DFT results

hybrid DFT (HSE06) run on Sc2InAl2N5 in Imm2, (010) surface, 4.4 Å film finished: surface energy σ = 1.01 J m⁻²
SevenNet-0 (machine-learned potential) run on Ti5NbMo4Co2 in I4/mmm finished: cell volume per atom = 15.2 Å³ per atom
SevenNet-0 (machine-learned potential) run on tetragonal Zr4AuAs in #124 finished: C44 = 9.25 GPa, Voigt-Reuss-Hill Poisson ratio ν_VRH = 0.452, longitudinal wave velocity of the polycrystalline aggregate = 3.063 km/s, transverse sound velocity v_t of the polycrystalline aggregate = 0.911 km/s, Θ_D (elastic) = 112.5 K
hybrid DFT (HSE06) run on CdSnAs2 in P-4m2, neutral As vacancy, 32-atom cell finished: theoretical HOMO-LUMO gap = 0.000 eV